First-principles data

Calculations on YPdP [#194] with DFT-r2SCAN yield a heat of formation of -1.38 eV per atom. With DFT-r2SCAN, we obtain for NiRh$_4$Ge$_2$ [#166] a bulk modulus K of 208 GPa.